First-principles data

compound	case	theory	remark	result
transition state of the gas-phase ligand exchange AlH(CH3)2 + Si(CH3)3(N(CH3)2) → Al(N(CH3)2)(CH3)2 + SiH(CH3)3	singlet path	ωB97X-D3(BJ)	-	breaking Al–H bond length 1.75 Å; Mayer bond order (MBO) of the Al–H bond being broken 0.38; breaking Si–N bond length 2.21 Å; Mayer bond order (MBO) of the Si–N bond being broken 0.43; length of the developing aluminum–nitrogen bond 1.89 Å; Mayer bond index for the forming Al-N bond 0.71
Hf₀.₅Zr₀.₅O₂:Zn (Pca2₁, 3.12% cation-site substitution, 1.56% of O sites vacant for charge balance)	(111) film at 0% biaxial strain, one quasi-random Zr16Hf15ZnO63 cell, uniform polarization reversal with oxygen crossing the cation planes, through Pbcm	r²SCAN+rVV10	this method missed its lab check; real films switch at far lower fields	intrinsic coercive field from max. dE/dP along the path, forward switching 15.6 MV/cm; homogeneous-switching coercive field from the path's steepest slope, backward 15.3 MV/cm